DFT results

amorphous Si2N2O slab bearing NH2 (1.7 nm⁻²), OH (3.4 nm⁻²) and NH (3.4 nm⁻²), reaction O-H* + Hf(OtBu)4 → O-Hf(OtBu)3* + tBuOH (Hf(OtBu)4 = tetrakis(tert-butoxo)hafnium), lateral cell area: 1.18 nm² / rev-vdW-DF2//r2SCAN+rVV10 (remark: not checked against measurements; its edge-sharing tetrahedra may be unusually reactive; one patch of a glass that a learned potential made; the slab has a lower form) / reaction energy from the separated reactants to the adsorbed products -0.94 eV / overall energy change of reaction from isolated reactants to isolated products -0.81 eV / reaction energy including product desorption, relative to the separated reactants, with the surface annealed -0.90 eV / desorption energy E_des of the gas-phase product 0.13 eV
hydroxylated (0001) surface of wurtzite ZnO with 5.6 bridging OH groups per nm², reaction Ru(tmm)(CO)3 → Ru(tmm)(CO)2* + CO (Ru(tmm)(CO)3 = tricarbonyl(trimethylenemethane)ruthenium) at a full inhibitor layer of (dimethylamino)trimethylsilane (bound by SiMe3(NMe2) + H* → SiC3H9* + C2H7N; 2.8 per nm²), less one molecule per cell,, lateral cell area: 1.44 nm² / r2SCAN+rVV10 (remark: not checked against measurements; the polar slab has an unscreened field) / reaction energy from the separated reactants to the adsorbed products 0.38 eV / overall energy change of reaction from isolated reactants to isolated products 0.38 eV
Si0.5Ge0.5(100)(2×1) at 1 ML H coverage (one H on each dimer atom), reaction MoO2Cl2 → MoO2Cl* + Cl* (opening one of the surface's Si-Ge bonds), lateral cell area: 1.22 nm² / HSE06-D3(BJ)//r2SCAN+rVV10 (remark: not checked against measurements; one random arrangement of the alloy) / reaction energy from the separated reactants to the adsorbed products -0.46 eV
amorphous MoO3 with 4.1 OH per nm² (a model of molybdenum's native oxide), carrying the product of O-H* + Ru(dmpd)2 → O-Ru(dmpd)* + Hdmpd, reaction Ru(dmpd)* + H2 → RuH* + Hdmpd, lateral cell area: 1.46 nm² / optB88-vdW//r2SCAN+rVV10 (remark: not checked against measurements; its electronic state is in doubt; one patch of a glass that a learned potential made; the precursor's own reaction is doubtful) / overall energy change of reaction from isolated reactants to isolated products 2.07 eV
Ir (111), bare, reaction MoO2Cl2 → MoO2Cl* + Cl* at a full inhibitor layer of butanethiol (bound by BuSH → C4H9S* + ½ H2; 5.7 per nm²), less one molecule per cell,, lateral cell area: 1.59 nm² / optB88-vdW//r2SCAN+rVV10 (remark: not checked against measurements) / reaction energy from the separated reactants to the adsorbed products -1.67 eV
native oxide of Co metal (wurtzite CoO(0001) model, 5.7 bridging OH groups per nm²), reaction Mo(cht)(CO)3 → Mo(cht)(CO)2* + CO (Mo(cht)(CO)3 = tricarbonyl(cycloheptatriene)molybdenum), lateral cell area: 1.40 nm² / HSE06-D3(BJ)//r2SCAN+rVV10 (remark: not checked against measurements) / reaction energy from the separated reactants to the adsorbed products 0.63 eV / overall energy change of reaction from isolated reactants to isolated products 1.17 eV / reaction energy including product desorption, relative to the separated reactants, with the surface annealed 0.22 eV / desorption energy E_des of the gas-phase product 0.54 eV
a-Al2O3 with 7.2 F/nm², reaction F* + MoCl5 → Cl* + MoFCl4 at a full inhibitor layer of aniline (bound by aniline → aniline*; 0.9 per nm²), lateral cell area: 1.11 nm² / r2SCAN+rVV10 (remark: not checked against measurements; one patch of a glass that a learned potential made; the slab has a lower form) / overall energy change of reaction from isolated reactants to isolated products 0.10 eV
bare TiN(100), reaction CHO2* + H2 → HCOOH + H* at a full inhibitor layer of HCOOH (bound by HCOOH → CHO2* + ½ H2; 5.6 per nm²), 1.78 nm² cell / r2SCAN+rVV10 (remark: this method missed its lab check on layers' densities and losses) / reaction energy from the separated reactants to the adsorbed products 1.64 eV / overall energy change of reaction from isolated reactants to isolated products 2.87 eV / desorption energy E_des of the gas-phase product 1.23 eV
amorphous Si3N4 surface with 4.3 NH2 nm⁻² and 4.3 NH nm⁻², reaction N-H* + Co(iPr-amd)2 → N-Co(iPr-amd)* + HiPr-amd (Co(iPr-amd)2 = bis(N,N'-diisopropylacetamidinato)cobalt), lateral cell area: 2.33 nm² / HSE06-D3(BJ)//r2SCAN+rVV10 (remark: not checked against measurements; its edge-sharing tetrahedra may be unusually reactive; one patch of a glass that a learned potential made; the slab has a lower form) / reaction energy from the separated reactants to the adsorbed products -1.29 eV / overall energy change of reaction from isolated reactants to isolated products -0.29 eV / reaction energy including product desorption, relative to the separated reactants, with the surface annealed -0.43 eV / desorption energy E_des of the gas-phase product 0.99 eV
amorphous RuO2 film on Ru(0001) bearing 3.8 OH/nm² (model of the native oxide on Ru), reaction RuCpEt(CO)2 → Ru(C5H5)(CO)2* + Et* (RuCpEt(CO)2 = dicarbonyl(cyclopentadienyl)(ethyl)ruthenium), lateral cell area: 1.57 nm² / r2SCAN+rVV10 (remark: not checked against measurements; one patch of a glass that a learned potential made) / E(adsorbed products) − E(separated reactants), with the surface annealed -0.61 eV
clean NiAl(110) surface, reaction Ru(dmbd)(CO)3 → Ru(dmbd)(CO)2* + CO* (Ru(dmbd)(CO)3 = tricarbonyl(2,3-dimethylbutadiene)ruthenium), lateral cell area: 0.92 nm² / r2SCAN+rVV10 (remark: not checked against measurements) / E(adsorbed products) − E(separated reactants), with the surface annealed -2.61 eV
Si(100)-(2×1), with one H on each dimer atom, carrying the product of Si-H* + MoO2Cl2 → Si-MoO2Cl* + HCl (with one of its O inserted into a bond of the surface), reaction MoOCl(μ-O)* + H2 → MoHO(μ-O)* + HCl, lateral cell area: 1.18 nm² / optB88-vdW//r2SCAN+rVV10 (remark: not checked against measurements; a structure isn't fully relaxed; the precursor's own reaction is doubtful) / reaction energy from the separated reactants to the adsorbed products 0.99 eV / overall energy change of reaction from isolated reactants to isolated products 1.73 eV
Rh (111), bare, reaction [C6H6N]* + HfCl4 → Cl* + [C6H6N]HfCl3 at a full inhibitor layer of aniline (bound by aniline → C6H6N* + ½ H2; 3.0 per nm²), lateral cell area: 0.99 nm² / optB88-vdW//r2SCAN+rVV10 (remark: not checked against measurements; its electronic state is in doubt; r2SCAN+rVV10's magnetism here may be an artefact) / reaction energy from the separated reactants to the adsorbed products -1.56 eV
clean c-TaN(100), distorted, reaction Mo(cht)(CO)3 → Mo(cht)(CO)2* + CO* (Mo(cht)(CO)3 = tricarbonyl(cycloheptatriene)molybdenum), lateral cell area: 1.54 nm² / optB88-vdW//r2SCAN+rVV10 (remark: not checked against measurements; a structure isn't fully relaxed; its electronic state is in doubt; the ideal slab's distortion is peculiar to this cell) / E(adsorbed products) − E(separated reactants), with the surface annealed -2.73 eV
bare Ru(0001), reaction Co(CO)3(NO) → Co(CO)3* + NO*, 1.01 nm² cell / rev-vdW-DF2//r2SCAN+rVV10 (remark: not checked against measurements) / reaction energy from the separated reactants to the adsorbed products -3.67 eV
W (110), bare, reaction [C6H6N]* + ZrCl4 → Cl* + [C6H6N]ZrCl3* at a full inhibitor layer of aniline (bound by aniline → C6H6N* + ½ H2; 2.7 per nm²), lateral cell area: 1.48 nm² / r2SCAN+rVV10 (remark: not checked against measurements) / reaction energy from the separated reactants to the adsorbed products -1.37 eV
a-WO3 with 4.1 OH/nm² (W native oxide model), reaction Mo(cht)(CO)3 → Mo(cht)(CO)2* + CO (Mo(cht)(CO)3 = tricarbonyl(cycloheptatriene)molybdenum), lateral cell area: 1.46 nm² / optB88-vdW//r2SCAN+rVV10 (remark: not checked against measurements; one patch of a glass that a learned potential made) / overall energy change of reaction from isolated reactants to isolated products 0.44 eV / reaction energy including product desorption, relative to the separated reactants, with the surface annealed 0.31 eV
bare Cu(100), reaction Hf(NMe2)4 → C8H23HfN4* + H* (by C-H scission; Hf(NMe2)4 = tetrakis(dimethylamido)hafnium) at a full inhibitor layer of butanethiol (bound by BuSH → C4H9S* + ½ H2; 5.9 per nm²), less one molecule per cell,, 1.01 nm² cell / rev-vdW-DF2//r2SCAN+rVV10 (remark: not checked against measurements; a product has no bond to the surface, and might desorb; the reference layer relaxed to a lower form) / reaction energy from the separated reactants to the adsorbed products 0.90 eV
Cu2O(100) with 5.6 bridging OH per nm² (a model of copper's native oxide), carrying the product of O-H* + MoF6 → O-MoF5* + HF, reaction MoF5* + H2 → MoHF4* + HF, 1.43 nm² cell / r2SCAN+rVV10 (remark: not checked against measurements; the precursor's own reaction is doubtful) / reaction energy from the separated reactants to the adsorbed products 0.89 eV
GaN(0001) with a mixed 3:1 OH:H2O termination, one group on every top Ga atom, reaction O-H* + RuO4 → O-RuO3(OH)*, lateral cell area: 1.05 nm² / HSE06-D3(BJ)//r2SCAN+rVV10 (remark: not checked against measurements; other bonds change too; the polar slab has an unscreened field; the slab has a lower form) / E(adsorbed products) − E(separated reactants), with the surface annealed 0.41 eV
Pt (111), bare, reaction C4H10O3P* + H2O → BuPO3H2 + OH* at a full inhibitor layer of butylphosphonic acid (bound by BuPO3H2 → PC4H10O3* + ½ H2; 4.8 per nm²), lateral cell area: 1.67 nm² / rev-vdW-DF2//r2SCAN+rVV10 (remark: r2SCAN+rVV10 missed its lab check on layers' densities and losses) / reaction energy from the separated reactants to the adsorbed products 0.74 eV
aminated monoclinic HfO2(001), with 3.8 bridging NH2 and 3.8 bridging OH per nm², reaction O-H* + HfCl4 → O-HfCl3* + HCl at a full inhibitor layer of aniline (bound by aniline + NH2* → C6H6N* + NH3; 3.8 per nm²), less one molecule per cell,, 1.06 nm² cell / r2SCAN+rVV10 (remark: not checked against measurements; the slab has a lower form) / overall energy change of reaction from isolated reactants to isolated products -0.63 eV
Mo (110), bare, reaction MoF6 → MoF4* + F* + F* at a full inhibitor layer of acetic acid (bound by AcOH → C2H3O* + O* + ½ H2; 3.9 per nm²), less one molecule per cell,, lateral cell area: 1.54 nm² / r2SCAN+rVV10 (remark: not checked against measurements; other bonds change too) / reaction energy from the separated reactants to the adsorbed products -2.73 eV
bare C54-phase TiSi2(001), reaction C4H9S* → C4H9* + S* at a full inhibitor layer of butanethiol (bound by BuSH → C4H9S* + H*; 5.1 per nm²), lateral cell area: 1.57 nm² / rev-vdW-DF2//r2SCAN+rVV10 (remark: r2SCAN+rVV10 missed its lab check on layers' densities and losses; the products may lie far above their lowest places; the slab has a lower form) / ΔE_rxn (adsorbed products) 0.56 eV